First-principles data

CuCrO2 (C2/m, #12) | PBEsol | mean distance between the copper site and the 2 closest atoms 1.839 Å
CuTa2P3F3 (Cm) | PBE+D3(BJ) | mean distance between the copper site and the 2 closest atoms 2.350 Å